Computed values

(001) LaTiN<sub>2</sub> surface in Pmmn by DFT (r2SCAN) => r2SCAN E<sub>ads</sub>(H<sub>2</sub>O, molecular) -1.01 eV
(100) B1 TiC surface by DFT (r2SCAN) => r2SCAN E<sub>ads</sub>(H<sub>2</sub>O, molecular) -0.57 eV
(010) MgCoSi<sub>2</sub> surface in Cmcm by DFT (r2SCAN) => r2SCAN E<sub>ads</sub>(H<sub>2</sub>O, molecular) -1.03 eV
(110) SrAu<sub>11</sub>Ga surface in C2/m by DFT (r2SCAN) => r2SCAN E<sub>ads</sub>(H<sub>2</sub>O, molecular) -0.89 eV
TiNi2B4 in Immm, (112) surface by DFT (r2SCAN) => r2SCAN E<sub>ads</sub>(H<sub>2</sub>O, molecular) -0.86 eV
(11-20) Hf<sub>2</sub>Ni<sub>3</sub>Si surface in P6<sub>3</sub>/mmc by DFT (r2SCAN) => r2SCAN E<sub>ads</sub>(H<sub>2</sub>O, molecular) -0.90 eV
MoNiP2 in P63/mmc, (10-13) surface by DFT (r2SCAN) => r2SCAN E<sub>ads</sub>(H<sub>2</sub>O, molecular) -0.64 eV
TiPd3In in P4/mmm, (001) surface by DFT (r2SCAN) => r2SCAN E<sub>ads</sub>(H<sub>2</sub>O, molecular) -0.36 eV
(110) LaNi<sub>4</sub>In<sub>6</sub> surface in I-42m by DFT (r2SCAN) => r2SCAN E<sub>ads</sub>(H<sub>2</sub>O, molecular) -0.95 eV
(10-14) ordered Ta<sub>0.5</sub>Nb<sub>0.5</sub>C surface in R-3m by DFT (r2SCAN) => r2SCAN E<sub>ads</sub>(H<sub>2</sub>O, molecular) -0.61 eV
maslovite (BiPtTe), (100) face by DFT (r2SCAN) => r2SCAN E<sub>ads</sub>(H<sub>2</sub>O, molecular) -0.24 eV
Ta2Ni3Si in P63/mmc, (11-22) surface by DFT (r2SCAN) => r2SCAN E<sub>ads</sub>(H<sub>2</sub>O, molecular) -1.10 eV
(121) FePd<sub>4</sub> surface in I4/m by DFT (r2SCAN) => r2SCAN E<sub>ads</sub>(H<sub>2</sub>O, molecular) -0.57 eV
Hf8N5 in P-4m2, (201) surface by DFT (r2SCAN) => r2SCAN E<sub>ads</sub>(H<sub>2</sub>O, molecular) -1.44 eV
koutekite (Cu<sub>5</sub>As<sub>2</sub>), (110) face by DFT (r2SCAN) => r2SCAN E<sub>ads</sub>(H<sub>2</sub>O, molecular) -0.57 eV
Ti2In2N in R-3m, (0001) surface by DFT (r2SCAN) => r2SCAN E<sub>ads</sub>(H<sub>2</sub>O, molecular) -0.25 eV
(510) Hf<sub>5</sub>N<sub>2</sub> surface in C2/c by DFT (r2SCAN) => r2SCAN E<sub>ads</sub>(H<sub>2</sub>O, molecular) -1.00 eV
(100) Th6Mn23-type Zr<sub>6</sub>Fe<sub>23</sub> surface by DFT (r2SCAN) => r2SCAN E<sub>ads</sub>(H<sub>2</sub>O, molecular) -0.88 eV
(110) CsCl-type RhIn surface in Pm-3m by DFT (r2SCAN) => r2SCAN E<sub>ads</sub>(H<sub>2</sub>O, molecular) -0.28 eV
LiNiRuSi in F-43m, (110) surface by DFT (r2SCAN) => r2SCAN E<sub>ads</sub>(H<sub>2</sub>O, molecular) -0.67 eV
(0001) LiRhTe<sub>2</sub> surface in P-3m1 by DFT (r2SCAN) => r2SCAN E<sub>ads</sub>(H<sub>2</sub>O, molecular) -0.74 eV
DyNi4In6 in P-6m2, (10-10) surface by DFT (r2SCAN) => r2SCAN E<sub>ads</sub>(H<sub>2</sub>O, molecular) -0.97 eV
Ti3V3Ge5 in C2/m, (100) surface by DFT (r2SCAN) => r2SCAN E<sub>ads</sub>(H<sub>2</sub>O, molecular) -1.45 eV
(100) Ga<sub>3</sub>SeS<sub>3</sub> surface in I-43m by DFT (r2SCAN) => r2SCAN E<sub>ads</sub>(H<sub>2</sub>O, molecular) -0.48 eV